Computed values

- BeTe (beryllium telluride) [No. 136]: r²SCAN shifted to the HSE06 gap+SOC calculated onset energy in excess of the band gap Eg 1.31 eV, direct optical absorption onset E_onset at 10 μm⁻¹ 4.27 eV, linear absorption coefficient (direct transitions, 589 nm) 0.00 per μm, ideal solar cell efficiency η (thickness L = 0.5 μm, direct absorption) 1.2 %
- Co₂B (dicobalt boride) [No. 62]: DFT-r2SCAN formation enthalpy -0.09 eV atom⁻¹
- SrFeSn(PO₄)₃ [No. 148]: r²SCAN+U ratio of bulk to shear moduli (K/G) 1.07, longitudinal wave speed cL 5.56 km/s, shear wave velocity 3.59 km/s, average sound velocity 3.94 km/s, θ_Debye 497 K, κ_min 1.3 W/mK
- NH4V3O8 [P21/m]: r²SCAN+rVV10 shifted to the HSE06 gap direct optical absorption onset E_onset at 1 μm⁻¹ 3.61 eV, calculated onset energy in excess of the band gap Eg 0.16 eV, direct optical absorption onset E_onset at 10 μm⁻¹ 3.72 eV, linear absorption coefficient (direct transitions, 589 nm) 0.00 per μm, ideal solar cell efficiency η (thickness L = 0.5 μm, direct absorption) 0.8 %